Computed values

clean Mo(110) surface, C atom (in CH3; bonded to 3 H, and to 3 Mo of the surface) of reacted HfCp2Me2 (split into C11H13Hf (on Mo) and CH3 (on Mo)), surface coverage 0.89 nm⁻² / r2SCAN on r2SCAN+rVV10 geometries (remark: other products may be lower) / Bader charge of C (ground state) -0.51 e / Bader charge of C (with the core hole, counting its charge) -1.26 e / adsorbate's gain of Bader electrons with the core hole (which overstates the charge transfer) 0.64